Simulation summary

| crystal | symmetry | system | theory | result |
|---|---|---|---|---|
| germanane (GeH) | No. 164 | on the lattice of SiH | HSE06 | calculated direct gap E<sub>g</sub>,dir 2.549 eV |
| Mg2CdZnS4 | R3m | - | SevenNet-l3i5 (machine-learned potential) | c<sub>44</sub> 15.73 GPa; Hill-averaged Poisson ratio 0.350; longitudinal wave velocity of the polycrystalline aggregate 5.069 km/s; v<sub>t</sub> (polycrystal) 2.437 km/s; θ<sub>D</sub> from the mean sound velocity 286.4 K |